First-principles data

compound; symmetry; functional; result
Y6Cu8P8O3; #21; r2SCAN meta-GGA; "mean Y Bader volume 14.5 Å³; mean Cu Bader volume 12.2 Å³; mean P Bader volume 20.3 Å³; mean O Bader volume 13.1 Å³"
CaMg2AsN; #123; r2SCAN meta-GGA; "mean Ca Bader volume 12.2 Å³; mean Mg Bader volume 6.3 Å³; mean As Bader volume 40.2 Å³; mean N Bader volume 20.4 Å³"
Ni2In-type CaH2; P63/mmc; r2SCAN meta-GGA; "mean Ca Bader volume 13.0 Å³; mean H Bader volume 10.1 Å³"
O'-form phosphorus pentoxide; -; r2SCAN+rVV10; "mean P Bader volume 2.8 Å³; mean O Bader volume 14.7 Å³"
La5AlSi2O13; #6; r2SCAN meta-GGA; "mean La Bader volume 18.4 Å³; mean Al Bader volume 3.5 Å³; mean Si Bader volume 2.8 Å³; mean O Bader volume 15.2 Å³"
BaMg4Sn2; #136; r2SCAN meta-GGA; "mean Ba Bader volume 29.5 Å³; mean Mg Bader volume 12.6 Å³; mean Sn Bader volume 56.7 Å³"
Cu3Ag; #194; r2SCAN meta-GGA; "mean Cu Bader volume 12.0 Å³; mean Ag Bader volume 15.9 Å³"
Mg3Ga9Al2; #71; r2SCAN meta-GGA; "mean Mg Bader volume 7.3 Å³; mean Ga Bader volume 22.8 Å³; mean Al Bader volume 13.6 Å³"
Sc2MnZn3; P63/mmc; r2SCAN meta-GGA; "mean Sc Bader volume 12.6 Å³; mean Mn Bader volume 18.3 Å³; mean Zn Bader volume 19.2 Å³"
BaNb4O5F; P4/mmm; r2SCAN meta-GGA; "mean Ba Bader volume 22.7 Å³; mean Nb Bader volume 12.7 Å³; mean O Bader volume 12.2 Å³; mean F Bader volume 11.9 Å³"
CaCuAs2O7; #14; r2SCAN+U; "mean Ca Bader volume 11.9 Å³; mean Cu Bader volume 10.8 Å³; mean As Bader volume 7.7 Å³; mean O Bader volume 14.7 Å³"
Dy2Ru3Ga9; #63; r2SCAN meta-GGA; "mean Dy Bader volume 16.3 Å³; mean Ru Bader volume 19.6 Å³; mean Ga Bader volume 15.5 Å³"
Ag2BiCl5; C2/c; r2SCAN+rVV10; "mean Ag Bader volume 19.8 Å³; mean Bi Bader volume 20.5 Å³; mean Cl Bader volume 29.0 Å³"
BaSrCuTe3; Cmcm; r2SCAN+rVV10; "mean Ba Bader volume 28.6 Å³; mean Sr Bader volume 19.9 Å³; mean Cu Bader volume 16.8 Å³; mean Te Bader volume 44.7 Å³"
C8H18BrLiN2O4; #43; r2SCAN+rVV10; "mean Li Bader volume 3.0 Å³; mean C Bader volume 8.2 Å³; mean O Bader volume 17.8 Å³; mean N Bader volume 8.7 Å³; mean H Bader volume 5.8 Å³; mean Br Bader volume 43.2 Å³"
HoAgSn; #186; r2SCAN meta-GGA; "mean Ho Bader volume 17.8 Å³; mean Ag Bader volume 23.4 Å³; mean Sn Bader volume 28.9 Å³"
Sm2Co(SO4)2(TeO3)2; #2; r2SCAN+U; "mean Sm Bader volume 15.0 Å³; mean Co Bader volume 8.9 Å³; mean Te Bader volume 19.7 Å³; mean S Bader volume 3.5 Å³; mean O Bader volume 15.1 Å³"
CaGe5Br12; #12; r2SCAN+rVV10; "mean Ca Bader volume 13.5 Å³; mean Ge Bader volume 17.6 Å³; mean Br Bader volume 35.8 Å³"
K4HI2Cl; #10; r2SCAN+rVV10; "mean K Bader volume 23.3 Å³; mean H Bader volume 28.4 Å³; mean I Bader volume 58.1 Å³; mean Cl Bader volume 40.3 Å³"
Ni2AuGa2; #127; r2SCAN meta-GGA; "mean Ni Bader volume 12.1 Å³; mean Au Bader volume 18.8 Å³; mean Ga Bader volume 11.9 Å³"
Sr3Ge2As4; C2/c; r2SCAN+rVV10; "mean Sr Bader volume 20.3 Å³; mean Ge Bader volume 19.1 Å³; mean As Bader volume 37.2 Å³"
Ir3Si7; #229; r2SCAN meta-GGA; "mean Ir Bader volume 21.8 Å³; mean Si Bader volume 11.7 Å³"
HfTe5; Cm; r2SCAN+rVV10; "mean Hf Bader volume 14.4 Å³; mean Te Bader volume 36.0 Å³"
K2NiF4-type barium orthostannate; -; r2SCAN meta-GGA; "mean Ba Bader volume 23.8 Å³; mean Sn Bader volume 9.7 Å³; mean O Bader volume 14.5 Å³"
Hf3TaNi12; P4/mmm; r2SCAN meta-GGA; "mean Hf Bader volume 11.9 Å³; mean Ta Bader volume 12.6 Å³; mean Ni Bader volume 12.7 Å³"
Sc4Rh2ZnGa; R-3m; r2SCAN meta-GGA; "mean Sc Bader volume 11.0 Å³; mean Rh Bader volume 26.9 Å³; mean Zn Bader volume 20.2 Å³; mean Ga Bader volume 22.4 Å³"
Na2GeSe3; #14; r2SCAN+rVV10; "mean Na Bader volume 10.3 Å³; mean Ge Bader volume 15.4 Å³; mean Se Bader volume 39.8 Å³"
Cs2SnIBr5; #107; r2SCAN+rVV10; "mean Cs Bader volume 38.1 Å³; mean Sn Bader volume 15.0 Å³; mean I Bader volume 44.8 Å³; mean Br Bader volume 38.4 Å³"
Ba4AuSb2; R-3m; r2SCAN+rVV10; "mean Ba Bader volume 31.5 Å³; mean Au Bader volume 36.6 Å³; mean Sb Bader volume 57.1 Å³"
HfZr5N5; #12; r2SCAN meta-GGA; "mean Hf Bader volume 10.9 Å³; mean Zr Bader volume 14.1 Å³; mean N Bader volume 12.5 Å³"
TiAu6In2; #12; r2SCAN meta-GGA; "mean Ti Bader volume 10.5 Å³; mean Au Bader volume 20.7 Å³; mean In Bader volume 15.8 Å³"
β-dicalcium silicate; #14; r2SCAN meta-GGA; "mean Ca Bader volume 11.7 Å³; mean Si Bader volume 2.8 Å³; mean O Bader volume 14.9 Å³"